Simulation summary

| Crystal | Symmetry | Theory | Lowest optical phonon frequency at Γ (imaginary shown as negative) [cm⁻¹] |
|---|---|---|---|
| H12CuSiN2O6 | P-1 | SevenNet-0+D3(BJ) (machine-learned potential) | 112.1 |